Formula & Space group & System & Theory & Remark & Substitution energy [eV] \\
\hline
intermetallic NbRh & No. 123 & Mn at the Rh position (Mn$_{Rh}$), 1 out of 16 & PBEsol & doubtful & 1.38 \\
intermetallic Y$_5$Ir$_2$Ga & No. 69 & Hg at the Ga position (Hg$_{Ga}$), 1 out of 4 & PBEsol & - & -0.21 \\
Zr$_5$NbC$_6$ (zirconium niobium carbide) & No. 12 & N at the C position (N$_{C}$) (site 2 of 2), 1 out of 18 & r2SCAN & - & -1.88 \\
TiCo4Au & F-43m & V substituting for Ti, 1 in 4 & r2SCAN & doubtful & 0.84 \\
β-GaS & - & Re at the Ga position (Re$_{Ga}$), 1 out of 16 & LDA & doubtful: it includes the strain energy of another functional's geometry & 3.84 \\
intermetallic Y$_2$Co$_2$Zn & No. 127 & Ga at the Zn position (Ga$_{Zn}$), 1 out of 6 & PBEsol & doubtful: the cells may be in different spin or electronic states, so their differences needn't come from the stated change & -0.66 \\
Ti2GaC MAX phase & P63/mmc & W substituting for Ti, 1 in 16 & WC & doubtful: it includes the strain energy of another functional's geometry & 0.79 \\
GeSb$_4$STe$_6$ & No. 164 & Cd at the Sb position (Cd$_{Sb}$) (next to 6 Te), 1 out of 16 & rVV10 & - & -0.07 \\
GeSi$_2$ & No. 6 & Sb at the Si position (Sb$_{Si}$) (site 4 of 8), 1 out of 16 & SevenNet-0 (machine-learned potential) & - & 0.39 \\
β-MoGe2 & I4/mmm & Fe substituting for Ge, 1 in 18 & PET-OMat-S (machine-learned potential) & - & 1.37 \\
intermetallic Mg$_3$Y$_3$Ir$_2$Zn & No. 157 & Zr at the Y position (Zr$_{Y}$), 1 out of 9 & r2SCAN+rVV10 & doubtful: it includes the strain energy of another functional's geometry & 0.42 \\
SnGe3 & Cm & B substituting for Ge (site 10 of 12), 1 in 36 & HSE06 & doubtful: it includes the strain energy of another functional's geometry & 1.61 \\